First-principles data

AlSb [F-43m], (111) coherent twin boundary, rotation-type twin, free-carrier density 10×10²⁰ e⁻/cm³ | PBEsol on r2SCAN geometries (remark: not checked against measurements) | planar fault energy: 6.4 mJ/m²
gaseous GeMeI2, name: diiodo(methyl)germanium | ωB97M-V//ωB97X-D3(BJ) (remark: not checked against measurements; probably a little low, as the bonds to iodine come out too short) | vertical electron affinity EA_v: 2.23 eV | VDE of the anion: 3.55 eV
ZrCuSiP [P4/nmm], r2SCAN-relaxed structure | PBEsol + Boltzmann transport with a constant mean free path (remark: the same calculation in r2SCAN missed its lab check; a component's sign depends on the scattering that is assumed; so anisotropic that a polycrystal's value can lie far from the mean) | ordinary RH at 295 K (H ∥ a, low-field limit, negative if electron-like): -11.5 ×10⁻¹⁰ m³/C | low-field ordinary RH (295 K, H ∥ c): -0.614 ×10⁻¹⁰ m³/C | direction-averaged ordinary low-field Hall coefficient RH at 295 K (negative for electrons): -7.88 ×10⁻¹⁰ m³/C
GaAs, nickel at the gallium position, total magnetic moment 2 μB for q = -1 and 1 μB for q = -2 | HSE06 | ΔQ (-1/-2): 2.32 amu^½ Å | maximum atomic displacement between charge states -1 and -2: 0.12 Å